We ran r²SCAN on the Cl_{C}–B_{C} complex in 4H-silicon carbide (4H polytype, charge 0, C1 symmetry, local vibrational mode: the only one, mainly a stretch of Si-B) (remark: may lie within the host's longitudinal optical band) and found that its harmonic wavenumber is 981 cm-1, its harmonic wavenumber (¹⁰B in place of ¹¹B at the defect's B) is 1015 cm-1 and its harmonic wavenumber (³⁰Si in place of ²⁸Si at a Si 1.85 Å from the defect's B) is 977 cm-1.
When MgAl2 in I41/amd is calculated with PBEsol + Boltzmann transport (remark: the same calculation in r2SCAN missed its lab check), the phonon-limited resistivity at 673 K (along a) is 13.3 μΩ cm, the phonon-limited resistivity at 673 K (along c) is 15.3 μΩ cm and the phonon-limited resistivity at 673 K (averaged over directions) is 13.9 μΩ cm.